ωB97X-D3(BJ) gives gaseous GeH2(GeH3) (name: (germyl)dihydridogermanium) a net atomic charge on the central Ge from Hirshfeld population analysis of 0.11 e, a net Hirshfeld charge on each monatomic H ligand of the central Ge of -0.06 e, a Hirshfeld charge on the germyl ligand of 0.01 e, a Hirshfeld spin population on the central Ge atom of 0.80, a Hirshfeld spin density on each terminal H of the central Ge atom of 0.04 and a Hirshfeld spin population on the germyl ligand of 0.12.